HSE run on diamond cubic Si (space group Fd-3m), Au on Si's site next to C on Si's site, charge -1, spin 1, about C3v symmetry, nucleus: Si with 3 Si at 2.35 Å and 1 Au at 2.47 Å, 2.47 Å from the atom with the most spin, mean of 3 alike (remark: the isotropic part lacks core polarization) finished: smallest-magnitude principal value of the ²⁹Si hyperfine tensor = -80.5 MHz, ²⁹Si hyperfine parameter A2 (principal values ordered by magnitude) = -81.0 MHz, silicon-29 hyperfine interaction along the principal axis of strongest coupling = -124 MHz
HSE run on 4H-SiC, V_C-Mg_Si pair, 4H polytype, charge -1, spin 1/2, on the hexagonal site of C and the quasi-cubic site of Si, about Cs symmetry, nucleus: Si with 4 C at 1.88 to 1.89 Å, 6.26 Å from the atom with the most spin, mean of 2 alike (remark: the isotropic part lacks core polarization) finished: smallest-magnitude principal value of the ²⁹Si hyperfine tensor = -14.5 MHz, ²⁹Si hyperfine parameter A2 (principal values ordered by magnitude) = -14.9 MHz, silicon-29 hyperfine interaction along the principal axis of strongest coupling = -18.2 MHz
HSE run on β-Si3N4, C_Si-C_N pair, charge +2, spin 1/2, on the N site with 3 Si at a mean 1.73 Å, about Cs symmetry, nucleus: Si with 4 N at 1.71 to 1.80 Å, 4.1 Å from the atom with the most spin, mean of 2 alike (remark: the isotropic part lacks core polarization) finished: smallest-magnitude principal value of the ²⁹Si hyperfine tensor = -9.08 MHz, ²⁹Si hyperfine parameter A2 (principal values ordered by magnitude) = -9.18 MHz, silicon-29 hyperfine interaction along the principal axis of strongest coupling = -13.0 MHz
HSE run on alpha-quartz SiO2 (space group P3221), Mg on Si's site next to P on Si's site, charge 0, spin 1/2, about C1 symmetry, nucleus: Si with 4 O at 1.58 to 1.64 Å, 4.02 Å from the atom with the most spin (remark: HSE06, which gave the structure, may spread the hole too far; the isotropic part lacks core polarization) finished: smallest-magnitude principal value of the ²⁹Si hyperfine tensor = 5.40 MHz, ²⁹Si hyperfine parameter A2 (principal values ordered by magnitude) = 7.55 MHz, silicon-29 hyperfine interaction along the principal axis of strongest coupling = 7.78 MHz
HSE run on zinc-blende Si0.5Ge0.5, point defect C_i, an ordered alloy, charge -1, spin 1/2, about Cs symmetry, nucleus: Si with 1 C at 1.78 Å and 3 Ge at 2.37 to 2.49 Å, 3.07 Å from the atom with the most spin (remark: the isotropic part lacks core polarization) finished: smallest-magnitude principal value of the ²⁹Si hyperfine tensor = -69.1 MHz, ²⁹Si hyperfine parameter A2 (principal values ordered by magnitude) = -69.8 MHz, silicon-29 hyperfine interaction along the principal axis of strongest coupling = -73.3 MHz
HSE run on Si2N2O (space group Cmc21), Ti on Si's site, charge -2, spin 1, about C1 symmetry, nucleus: Si with 3 N at 1.64 to 1.76 Å and 1 O at 1.65 Å, 2.98 Å from the atom with the most spin, mean of 2 alike (remark: this charge is never the stable one; the ground state is unsure; the isotropic part lacks core polarization) finished: smallest-magnitude principal value of the ²⁹Si hyperfine tensor = -11.5 MHz, ²⁹Si hyperfine parameter A2 (principal values ordered by magnitude) = -12.6 MHz, silicon-29 hyperfine interaction along the principal axis of strongest coupling = -13.6 MHz